Relaxed structures from a DFT study of interstitial H near the interface of amorphous Al2O3 on β-Ga2O3(-201)

They can include metastable forms and reference structures, such as a clean host or a free molecule. Learned potentials proposed many of the starting structures, and made any amorphous part.

A periodic cell (Al48Ga60HO162, charge -1), relaxed in r2SCAN:
271
Lattice="10.5862 0 0 0.3246 10.5813 0 0 0 25.3893" pbc="T T T"
Al 0.462 9.939 0.032
Ga 5.969 8.683 0.128
Ga 3.679 6.66 0.224
Ga 9.876 2.258 0.349
Ga 7.827 0.147 0.419
Ga 1.689 4.239 0.451
O 3.38 4.857 0.825
O 5.449 6.941 0.786
O 7.607 9.077 1.034
O 0.982 2.673 1.085
O 0.4 5.52 1.073
O 4.764 9.954 1.105
O 9.591 0.471 1.178
O 3.88 1.913 1.241
O 6.201 4.023 1.165
O 8.387 6.136 1.163
O 6.65 1.437 1.265
O 2.608 7.697 1.284
O 10.489 8.495 1.309
O 1.849 10.431 1.313
O 8.802 3.391 1.401
Ga 6.454 5.883 2.028
Ga 4.339 3.762 2.092
Ga 2.075 1.602 2.232
Ga 8.69 8.026 2.187
Ga 3.212 9.277 2.174
Ga 1.039 7.191 2.253
Ga 5.065 0.792 2.427
Ga 7.266 2.898 2.489
Ga 9.376 4.951 2.483
Ga 10.841 10.113 2.632
O 4.936 5.311 3.13
O 2.758 3.213 3.156
O 7.119 7.362 3.152
O 3.312 0.384 3.298
O 5.499 2.526 3.334
O 9.893 6.72 3.258
O 7.661 4.641 3.357
O 2.076 6.028 3.418
O 4.292 8.183 3.41
O 1.489 8.835 3.408
O 9.255 9.448 3.447
O 0.624 1.081 3.479
O 6.458 10.249 3.5
O 8.328 1.759 3.586
O 10.524 3.926 3.554
Ga 3.783 6.496 3.966
Ga 5.987 8.532 4.024
Ga 10.007 2.267 4.15
Ga 1.658 4.359 4.073
Ga 7.792 0.099 4.159
Ga 9.745 6.892 5.137
Ga 3.184 0.527 5.162
Ga 5.365 2.654 5.2
Ga 7.546 4.78 5.213
Ga 1.374 8.96 5.256
O 4.893 0.956 5.7
O 7.07 3.083 5.729
O 9.26 5.209 5.706
O 0.85 7.277 5.724
O 3.068 9.43 5.736
O 2.041 1.732 5.931
O 4.203 3.856 5.914
O 1.484 4.497 5.927
O 6.391 5.978 5.926
O 3.659 6.612 5.862
O 8.591 8.071 5.927
O 5.856 8.715 5.897
O 7.676 0.263 5.99
O 9.855 2.402 5.988
O 10.775 10.181 5.952
Ga 4.838 5.389 6.944
Ga 4.093 8.355 6.95
Ga 0.49 1.144 6.973
Ga 8.092 2.041 7.014
Ga 2.663 3.263 6.966
Ga 10.269 4.154 6.989
Ga 1.891 6.236 6.963
Ga 7.044 7.499 6.964
Ga 9.221 9.598 6.985
Ga 6.25 10.485 6.98
O 2.518 7.786 7.943
O 9.308 0.788 7.983
O 6.532 1.452 7.984
O 0.902 2.907 7.972
O 8.708 3.59 8.005
O 3.098 5.027 7.986
O 0.338 5.668 7.987
O 5.275 7.126 7.975
O 7.454 9.233 7.995
O 4.706 9.897 7.967
O 1.54 0.059 8.168
O 3.711 2.177 8.152
O 5.882 4.31 8.164
O 8.091 6.426 8.175
O 10.278 8.522 8.175
Ga 3.225 0.507 8.754
Ga 5.379 2.646 8.77
Ga 7.544 4.786 8.808
Ga 9.773 6.859 8.788
Ga 1.377 8.969 8.766
Ga 9.195 0.901 9.846
Ga 0.793 3.043 9.839
Ga 2.99 5.142 9.879
Ga 5.19 7.237 9.86
Ga 7.358 9.344 9.883
O 0.318 1.343 10.353
O 2.492 3.445 10.357
O 4.69 5.568 10.421
O 6.881 7.658 10.421
O 9.065 9.799 10.369
O 3.107 0.619 10.597
O 8.008 2.087 10.602
O 5.238 2.73 10.604
O 10.238 4.264 10.608
O 7.435 4.912 10.644
O 9.697 7.016 10.63
O 4.014 8.427 10.61
O 1.273 9.099 10.609
O 6.192 10.551 10.626
O 1.841 6.331 10.677
Ga 8.757 3.545 11.549
Ga 1.351 0.28 11.62
Ga 3.531 2.402 11.644
Ga 10.095 8.73 11.649
Ga 4.631 9.972 11.632
Ga 6.43 1.528 11.674
Ga 5.697 4.498 11.73
Ga 0.266 5.803 11.724
Ga 2.468 7.877 11.671
Ga 7.93 6.616 11.762
O 2.019 1.786 12.63
O 4.023 3.998 12.585
O 8.486 8.285 12.579
O 10.728 10.245 12.622
O 4.669 1.087 12.708
O 9.862 2.413 12.736
O 6.355 6.032 12.742
O 2.888 9.609 12.664
O 6.44 3.089 12.813
H 8.245 4.169 12.807
O 0.783 7.598 12.774
O 7.519 0.475 12.858
O 1.271 4.67 12.88
O 9.338 5.903 12.913
O 5.667 8.893 12.85
O 3.481 6.847 12.962
Ga 9.241 0.848 13.362
Ga 0.858 2.969 13.4
Ga 7.339 9.386 13.413
Ga 2.936 5.165 13.464
Ga 5.181 7.243 13.481
Al 2.812 9.725 14.431
Al 4.682 1.205 14.505
Al 6.866 3.355 14.5
Al 9.182 5.524 14.63
Al 0.582 7.636 14.577
O 4.463 10.149 14.973
O 6.299 1.733 15.064
O 8.551 3.87 15.075
O 1.312 0.234 15.153
O 9.096 0.971 15.2
O 0.753 2.905 15.233
O 5.675 4.52 15.233
O 0.239 5.985 15.183
O 2.183 8.231 15.165
O 2.897 5.048 15.279
O 5.349 7.359 15.333
O 7.271 9.482 15.266
O 3.538 2.304 15.355
O 8.03 6.673 15.376
O 10.004 8.745 15.395
Al 6.444 6.05 15.935
Al 1.874 1.706 16.012
Al 7.323 0.651 16.122
Al 4.079 3.89 16.097
Al 9.655 2.724 16.212
Al 5.579 9.042 16.177
Al 10.513 10.342 16.179
Al 8.475 8.279 16.427
Al 1.383 5.164 16.461
Al 2.36 8.303 16.959
O 5.675 0.099 17.11
O 0.125 1.361 17.134
O 8.003 2.229 17.113
O 10.492 4.167 17.196
O 8.746 10.181 17.242
O 3.964 9.035 17.281
O 2.66 4.165 17.444
O 6.931 5.236 17.421
O 1.55 6.779 17.388
O 6.765 8.071 17.355
O 1.053 9.439 17.468
O 2.624 1.026 17.555
O 5.103 3.498 17.68
O 9.332 7.188 17.723
Al 4.11 0.129 17.927
Al 6.985 3.398 18.098
Al 1.096 0.414 18.288
Al 8.216 5.946 18.37
Al 3.823 4.11 18.729
Al 0.347 7.427 18.696
Al 7.806 0.554 18.803
Al 10.227 4.106 18.923
O 8.476 4.26 19.005
Al 6.64 8.281 19.117
O 6.631 1.919 19.192
O 10.723 5.745 19.568
O 4.369 0.443 19.682
O 4.185 5.557 19.673
O 7.49 6.812 19.731
O 2.114 7.911 19.662
O 4.936 8.339 19.729
O 7.554 9.644 19.712
O 9.149 0.692 19.894
O 0.47 2.877 19.875
O 10.309 8.586 19.935
O 1.174 0.175 19.963
O 3.496 2.942 20.019
Al 3.621 7.173 20.12
Al 5.218 2.063 20.289
Al 1.946 3.069 20.83
Al 4.415 9.711 20.807
Al 10.533 1.279 20.901
Al 1.237 9.108 20.861
Al 9.06 9.613 20.862
O 5.822 3.719 20.991
Al 0.336 5.822 21.312
Al 5.038 5.298 21.35
Al 7.995 6.5 21.399
O 1.673 4.659 21.685
O 9.248 5.243 21.849
O 4.095 6.861 21.811
O 2.918 9.434 21.787
O 8.646 8.038 21.933
O 10.605 10.246 21.928
O 5.396 1.476 21.992
O 1.581 1.825 21.967
O 0.905 7.323 22.018
O 6.417 6.239 22.086
O 5.548 9.317 22.097
O 9.5 2.214 22.243
O 8.147 10.556 22.324
Al 6.164 0.07 22.753
Al 5.614 3.137 22.775
O 4.299 4.414 22.785
Al 5.488 7.642 22.833
Al 8.896 3.74 22.901
Al 9.266 0.648 23.216
Al 2.655 4.76 23.183
O 7.2 3.708 23.505
Al 3.106 9.412 23.571
Al 1.742 1.719 23.689
Al 0.98 7.37 23.747
Al 8.628 8.29 23.681
O 6.92 7.961 24.002
O 3.06 0.532 24.115
O 2.067 3.406 24.163
O 2.197 6.133 24.226
O 4.271 8.159 24.198
O 9.866 7.04 24.251
O 1.528 8.952 24.272
O 0.24 1.027 24.364
O 5.279 2.42 24.421
O 9.761 4.145 24.414
O 9.416 9.727 24.406
O 6.207 10.499 24.51
O 8.261 1.67 24.68
Al 4.497 0.972 25.155
Al 6.828 2.884 25.16
Al 9.584 5.654 25.303

A periodic cell (Al48Ga60HO162, net moment 1 μB), relaxed in r2SCAN:
271
Lattice="10.5862 0 0 0.3246 10.5813 0 0 0 25.3893" pbc="T T T"
Al 0.464 9.933 0.03
Ga 5.975 8.677 0.127
Ga 3.684 6.655 0.219
Ga 9.883 2.251 0.348
Ga 7.832 0.139 0.418
Ga 1.694 4.232 0.449
O 3.383 4.853 0.83
O 5.453 6.937 0.79
O 7.608 9.073 1.042
O 0.987 2.668 1.093
O 0.402 5.513 1.077
O 4.77 9.947 1.108
O 9.596 0.464 1.182
O 3.886 1.906 1.243
O 6.211 4.015 1.165
O 8.393 6.13 1.166
O 6.657 1.427 1.271
O 2.616 7.687 1.288
O 10.494 8.487 1.312
O 1.854 10.425 1.317
O 8.818 3.381 1.412
Ga 6.463 5.878 2.023
Ga 4.347 3.755 2.09
Ga 2.084 1.595 2.232
Ga 1.046 7.18 2.247
Ga 8.697 8.018 2.186
Ga 3.22 9.27 2.168
Ga 5.077 0.785 2.421
Ga 7.277 2.891 2.485
Ga 9.389 4.94 2.479
Ga 10.849 10.105 2.631
O 4.947 5.302 3.135
O 2.772 3.202 3.169
O 7.129 7.352 3.16
O 3.324 0.378 3.3
O 5.511 2.519 3.338
O 9.902 6.709 3.261
O 7.674 4.631 3.361
O 2.079 6.024 3.43
O 4.295 8.181 3.42
O 1.496 8.826 3.41
O 0.637 1.069 3.491
O 9.267 9.438 3.459
O 6.462 10.248 3.514
O 8.334 1.758 3.602
O 10.529 3.923 3.572
Ga 3.791 6.489 3.957
Ga 5.995 8.527 4.016
Ga 1.668 4.35 4.072
Ga 7.803 0.093 4.156
Ga 10.018 2.257 4.15
Ga 9.762 6.879 5.132
Ga 3.2 0.518 5.156
Ga 5.385 2.644 5.195
Ga 7.568 4.765 5.209
Ga 1.389 8.951 5.25
O 4.902 0.954 5.719
O 9.273 5.204 5.729
O 0.858 7.274 5.742
O 7.082 3.078 5.753
O 3.075 9.428 5.753
O 4.231 3.838 5.941
O 1.502 4.483 5.936
O 6.417 5.959 5.946
O 3.674 6.601 5.866
O 8.616 8.053 5.949
O 5.87 8.705 5.9
O 7.696 0.254 5.996
O 2.069 1.713 5.963
O 9.88 2.385 5.998
O 10.801 10.164 5.98
Ga 4.86 5.378 6.942
Ga 4.107 8.348 6.94
Ga 0.513 1.13 6.987
Ga 8.117 2.021 7.01
Ga 2.687 3.247 6.975
Ga 10.301 4.137 6.984
Ga 1.91 6.229 6.954
Ga 7.061 7.486 6.959
Ga 9.242 9.586 6.987
Ga 6.263 10.477 6.971
O 9.327 0.772 8.003
O 6.558 1.436 8.004
O 0.928 2.896 7.994
O 8.743 3.565 8.011
O 3.115 5.018 7.985
O 0.362 5.653 8.003
O 5.286 7.121 7.973
O 2.538 7.774 7.959
O 7.469 9.226 7.989
O 4.726 9.884 7.983
O 1.552 0.059 8.216
O 3.731 2.183 8.203
O 5.901 4.315 8.208
O 8.095 6.42 8.212
O 10.283 8.52 8.215
Ga 3.249 0.5 8.764
Ga 5.413 2.637 8.779
Ga 7.587 4.755 8.792
Ga 9.792 6.844 8.782
Ga 1.393 8.956 8.774
Ga 5.172 7.259 9.837
Ga 9.205 0.907 9.86
Ga 0.797 3.041 9.853
Ga 2.98 5.151 9.853
Ga 7.353 9.371 9.85
O 0.316 1.354 10.406
O 2.499 3.465 10.4
O 4.676 5.588 10.422
O 6.867 7.687 10.409
O 9.047 9.804 10.412
O 3.126 0.639 10.624
O 8.044 2.112 10.619
O 5.297 2.768 10.641
O 10.22 4.24 10.617
O 9.677 6.99 10.648
O 4.008 8.441 10.615
O 1.26 9.091 10.633
O 6.189 10.577 10.602
O 7.476 4.895 10.661
O 1.829 6.341 10.653
Ga 1.357 0.28 11.632
Ga 6.49 1.525 11.649
Ga 8.678 3.65 11.646
Ga 4.646 9.99 11.623
Ga 3.531 2.406 11.666
Ga 5.694 4.497 11.655
Ga 0.271 5.76 11.686
Ga 7.929 6.639 11.654
Ga 2.455 7.873 11.66
Ga 10.093 8.74 11.668
O 1.987 1.809 12.641
O 10.71 10.289 12.63
O 4.738 1.172 12.713
O 6.925 3.28 12.709
O 4.14 3.958 12.656
O 6.303 6.093 12.653
O 8.53 8.165 12.656
O 2.882 9.607 12.666
O 7.531 0.439 12.828
O 9.718 2.582 12.831
O 1.312 4.67 12.843
O 9.136 5.417 12.752
O 0.69 7.533 12.78
O 5.693 8.914 12.818
O 3.46 6.838 12.943
Ga 9.222 0.905 13.357
Ga 0.824 3.002 13.404
Ga 7.377 9.348 13.417
Ga 2.975 5.139 13.466
Ga 5.135 7.303 13.471
H 7.055 5.369 13.795
Al 2.8 9.73 14.439
Al 4.689 1.214 14.525
Al 6.893 3.434 14.523
Al 9.104 5.482 14.598
Al 0.563 7.626 14.602
O 4.463 10.148 14.931
O 6.319 1.785 14.991
O 1.302 0.239 15.146
O 8.578 3.836 15.111
O 10.76 5.958 15.108
O 9.093 0.977 15.192
O 0.75 2.91 15.23
O 2.174 8.226 15.153
O 5.608 4.504 15.259
O 2.863 5.034 15.27
O 5.357 7.368 15.303
O 7.266 9.502 15.251
O 3.53 2.296 15.364
O 8.046 6.713 15.372
O 10 8.752 15.397
Al 6.448 6.05 15.91
Al 1.864 1.704 16.014
Al 7.317 0.681 16.107
Al 4.047 3.884 16.125
Al 9.654 2.721 16.231
Al 5.577 9.057 16.168
Al 10.508 10.346 16.175
Al 1.35 5.149 16.446
Al 8.476 8.301 16.448
Al 2.349 8.303 16.961
O 5.648 0.141 17.053
O 0.117 1.365 17.129
O 7.986 2.221 17.109
O 10.489 4.165 17.201
O 8.734 10.186 17.229
O 1.507 6.778 17.342
O 6.75 8.094 17.346
O 3.958 9.046 17.253
O 2.655 4.172 17.443
O 6.94 5.234 17.389
O 1.049 9.45 17.456
O 2.611 1.03 17.553
O 5.096 3.494 17.699
O 9.32 7.192 17.726
Al 4.102 0.141 17.919
Al 6.975 3.391 18.107
Al 1.084 0.418 18.293
Al 8.21 5.94 18.364
Al 3.813 4.109 18.742
Al 0.337 7.417 18.697
Al 7.806 0.551 18.806
Al 10.22 4.102 18.932
O 8.466 4.253 18.996
Al 6.63 8.275 19.117
O 6.629 1.908 19.193
O 10.717 5.74 19.566
O 2.107 7.899 19.631
O 4.37 0.439 19.67
O 4.177 5.557 19.673
O 7.476 6.802 19.723
O 4.925 8.339 19.719
O 7.552 9.638 19.702
O 9.154 0.685 19.887
O 0.465 2.868 19.872
O 10.306 8.582 19.93
O 1.175 0.166 19.964
O 3.486 2.934 20.021
Al 3.612 7.172 20.122
Al 5.215 2.06 20.288
Al 1.939 3.063 20.835
Al 4.413 9.711 20.802
Al 10.532 1.27 20.906
Al 1.234 9.099 20.857
Al 9.057 9.605 20.861
O 5.815 3.715 20.983
Al 5.033 5.295 21.35
Al 0.331 5.817 21.313
Al 7.989 6.491 21.394
O 1.666 4.653 21.686
O 9.244 5.235 21.843
O 4.091 6.859 21.81
O 2.916 9.421 21.777
O 8.645 8.029 21.926
O 10.602 10.237 21.926
O 5.392 1.469 21.988
O 1.574 1.815 21.967
O 0.909 7.321 22.01
O 6.413 6.234 22.084
O 5.545 9.312 22.092
O 9.498 2.206 22.242
O 8.145 10.547 22.321
Al 6.162 0.064 22.752
Al 5.61 3.131 22.772
O 4.296 4.408 22.782
Al 5.487 7.637 22.831
Al 8.895 3.733 22.901
Al 9.263 0.641 23.216
Al 2.653 4.753 23.182
O 7.198 3.699 23.5
Al 3.107 9.403 23.565
Al 1.742 1.711 23.688
Al 0.982 7.365 23.742
Al 8.629 8.285 23.675
O 6.921 7.957 23.999
O 3.06 0.523 24.112
O 2.067 3.398 24.163
O 2.196 6.126 24.227
O 9.868 7.035 24.245
O 4.272 8.151 24.198
O 1.53 8.946 24.27
O 0.24 1.021 24.367
O 5.277 2.414 24.419
O 9.759 4.139 24.415
O 9.414 9.721 24.407
O 6.207 10.493 24.51
O 8.263 1.666 24.684
Al 4.496 0.966 25.151
Al 6.827 2.877 25.153
Al 9.586 5.651 25.3

A periodic cell (Al48Ga60HO162, charge +1), relaxed in r2SCAN:
271
Lattice="10.5862 0 0 0.3246 10.5813 0 0 0 25.3893" pbc="T T T"
Al 0.471 9.925 0.029
Ga 5.981 8.669 0.128
Ga 3.688 6.647 0.218
Ga 9.889 2.247 0.347
Ga 7.839 0.133 0.421
Ga 1.699 4.226 0.442
O 3.387 4.846 0.829
O 5.456 6.932 0.793
O 7.613 9.066 1.044
O 0.994 2.664 1.093
O 0.407 5.505 1.079
O 4.774 9.94 1.108
O 9.601 0.459 1.183
O 3.891 1.9 1.241
O 6.216 4.008 1.165
O 8.397 6.123 1.168
O 6.662 1.421 1.27
O 2.62 7.679 1.288
O 10.496 8.48 1.314
O 1.858 10.418 1.317
O 8.825 3.373 1.417
Ga 6.467 5.871 2.022
Ga 4.351 3.749 2.087
Ga 2.088 1.589 2.23
Ga 1.049 7.173 2.243
Ga 8.701 8.011 2.186
Ga 3.224 9.264 2.164
Ga 5.08 0.779 2.417
Ga 7.281 2.884 2.483
Ga 9.393 4.933 2.479
Ga 10.852 10.1 2.629
O 4.951 5.295 3.137
O 2.778 3.195 3.174
O 7.133 7.345 3.165
O 3.327 0.373 3.3
O 5.516 2.512 3.337
O 9.904 6.702 3.263
O 7.678 4.624 3.364
O 2.079 6.022 3.437
O 4.294 8.18 3.426
O 1.498 8.82 3.41
O 0.641 1.062 3.496
O 9.272 9.431 3.465
O 6.461 10.246 3.52
O 8.332 1.756 3.613
O 10.529 3.921 3.584
Ga 3.793 6.484 3.951
Ga 5.996 8.523 4.011
Ga 10.02 2.251 4.148
Ga 1.671 4.345 4.068
Ga 7.805 0.087 4.154
Ga 9.763 6.875 5.127
Ga 3.198 0.517 5.151
Ga 5.386 2.639 5.189
Ga 7.569 4.759 5.206
Ga 1.387 8.95 5.245
O 4.896 0.955 5.731
O 9.268 5.206 5.746
O 7.076 3.079 5.769
O 0.853 7.278 5.755
O 3.068 9.432 5.763
O 1.505 4.482 5.939
O 3.675 6.599 5.868
O 5.869 8.7 5.902
O 7.693 0.247 6
O 2.069 1.709 5.971
O 9.877 2.385 6.002
O 4.237 3.831 5.952
O 6.422 5.95 5.959
O 8.619 8.043 5.96
O 10.801 10.161 5.99
Ga 4.861 5.375 6.939
Ga 1.914 6.226 6.947
Ga 4.106 8.345 6.932
Ga 0.51 1.13 6.985
Ga 8.117 2.017 7.007
Ga 2.686 3.246 6.971
Ga 10.3 4.134 6.981
Ga 7.062 7.481 6.955
Ga 9.24 9.583 6.983
Ga 6.261 10.469 6.965
O 9.32 0.774 8.01
O 6.563 1.425 8.014
O 0.923 2.898 7.999
O 8.743 3.561 8.032
O 3.12 5.019 7.99
O 0.369 5.645 8.013
O 5.285 7.118 7.977
O 2.54 7.769 7.967
O 7.464 9.214 7.996
O 4.726 9.879 7.989
O 1.542 0.067 8.229
O 3.722 2.19 8.217
O 5.892 4.323 8.237
O 8.085 6.427 8.242
O 10.273 8.527 8.229
Ga 3.246 0.499 8.75
Ga 5.413 2.631 8.757
Ga 7.586 4.755 8.798
Ga 9.796 6.842 8.764
Ga 1.391 8.958 8.76
Ga 2.977 5.153 9.846
Ga 5.16 7.261 9.826
Ga 7.35 9.355 9.847
Ga 9.186 0.922 9.858
Ga 0.776 3.055 9.85
O 0.293 1.372 10.42
O 2.48 3.477 10.413
O 9.031 9.818 10.427
O 4.667 5.602 10.459
O 6.843 7.681 10.457
O 3.118 0.644 10.62
O 5.301 2.752 10.636
O 10.198 4.248 10.643
O 9.682 6.992 10.644
O 4 8.441 10.614
O 1.252 9.1 10.627
O 6.183 10.559 10.603
O 8.027 2.123 10.653
O 7.443 4.919 10.69
O 1.826 6.342 10.653
Ga 1.347 0.287 11.617
Ga 6.48 1.494 11.635
Ga 5.674 4.442 11.604
Ga 7.975 6.654 11.623
Ga 2.438 7.884 11.641
Ga 4.631 9.99 11.608
Ga 3.513 2.398 11.653
Ga 8.661 3.66 11.683
Ga 0.276 5.766 11.679
Ga 10.093 8.756 11.662
O 1.984 1.803 12.646
O 4.135 3.952 12.646
O 10.713 10.29 12.638
O 4.741 1.179 12.701
O 8.526 8.175 12.65
O 2.88 9.613 12.664
O 7.516 0.448 12.846
O 9.709 2.584 12.847
O 6.927 3.369 12.765
O 9.08 5.436 12.779
O 6.262 6.113 12.765
O 0.68 7.538 12.774
O 5.682 8.921 12.822
O 1.291 4.677 12.855
O 3.431 6.843 12.93
Ga 9.219 0.9 13.357
Ga 0.821 2.996 13.402
Ga 2.967 5.134 13.445
Ga 7.373 9.346 13.424
H 6.555 5.618 13.544
Ga 5.024 7.399 13.545
Al 2.782 9.768 14.434
Al 4.674 1.221 14.508
Al 6.925 3.371 14.583
Al 9.162 5.505 14.615
Al 0.577 7.656 14.596
O 4.452 10.162 14.928
O 6.301 1.762 15
O 1.297 0.281 15.144
O 8.587 3.878 15.076
O 0.209 5.986 15.11
O 9.089 0.98 15.19
O 0.759 2.943 15.23
O 5.74 4.604 15.192
O 2.179 8.258 15.151
O 3.544 2.329 15.344
O 2.913 5.07 15.254
O 8.004 6.681 15.298
O 5.311 7.399 15.346
O 7.263 9.489 15.261
O 9.997 8.765 15.394
Al 1.873 1.741 16.022
Al 6.453 6.155 16.039
Al 7.316 0.684 16.126
Al 4.082 3.916 16.095
Al 9.66 2.748 16.227
Al 5.559 9.084 16.184
Al 10.518 10.37 16.172
Al 1.376 5.163 16.447
Al 8.485 8.311 16.441
O 7.974 2.276 17.041
Al 2.349 8.325 16.969
O 5.649 0.129 17.067
O 0.112 1.392 17.129
O 10.493 4.19 17.192
O 8.72 10.197 17.24
O 1.518 6.791 17.335
O 6.742 8.028 17.325
O 3.955 9.067 17.261
O 2.666 4.173 17.416
O 6.969 5.241 17.437
O 1.052 9.479 17.443
O 2.615 1.054 17.552
O 5.113 3.527 17.638
O 9.325 7.188 17.7
Al 4.097 0.153 17.935
Al 6.996 3.397 18.107
Al 1.082 0.444 18.297
Al 8.268 5.917 18.402
Al 3.826 4.103 18.718
Al 0.348 7.41 18.701
Al 7.796 0.51 18.841
Al 10.246 4.079 18.928
O 8.495 4.217 19.004
Al 6.635 8.234 19.121
O 6.63 1.896 19.159
O 10.706 5.734 19.557
O 2.11 7.889 19.617
O 4.38 0.429 19.678
O 4.187 5.548 19.654
O 7.508 6.786 19.735
O 4.931 8.32 19.709
O 7.552 9.601 19.704
O 9.156 0.671 19.892
O 0.496 2.844 19.851
O 10.31 8.57 19.925
O 1.181 0.154 19.96
O 3.505 2.921 19.989
Al 3.614 7.158 20.117
Al 5.229 2.05 20.289
Al 1.963 3.046 20.826
Al 4.424 9.692 20.803
Al 10.543 1.255 20.913
Al 1.241 9.087 20.858
Al 9.068 9.582 20.88
O 5.83 3.703 20.966
Al 5.042 5.281 21.34
Al 0.338 5.803 21.311
Al 8 6.478 21.415
O 1.679 4.64 21.667
O 9.256 5.221 21.846
O 4.097 6.842 21.8
O 2.925 9.404 21.771
O 8.658 8.017 21.937
O 10.612 10.222 21.926
O 5.411 1.458 21.982
O 1.589 1.803 21.96
O 0.918 7.309 22.002
O 6.417 6.221 22.082
O 5.558 9.296 22.087
O 9.511 2.194 22.239
O 8.154 10.537 22.316
Al 6.171 0.05 22.753
Al 5.622 3.119 22.769
O 4.299 4.386 22.761
Al 5.492 7.623 22.834
Al 8.905 3.718 22.904
Al 9.269 0.632 23.221
Al 2.66 4.741 23.173
O 7.206 3.69 23.495
Al 3.112 9.392 23.564
Al 1.75 1.702 23.685
Al 0.989 7.353 23.738
Al 8.635 8.272 23.688
O 6.926 7.943 24.001
O 3.067 0.513 24.107
O 2.071 3.39 24.156
O 2.201 6.113 24.219
O 9.876 7.022 24.245
O 4.275 8.138 24.193
O 1.533 8.936 24.267
O 0.247 1.012 24.364
O 5.283 2.404 24.414
O 9.767 4.125 24.419
O 9.419 9.713 24.409
O 6.211 10.482 24.509
O 8.269 1.658 24.681
Al 4.5 0.958 25.148
Al 6.832 2.869 25.151
Al 9.592 5.64 25.303
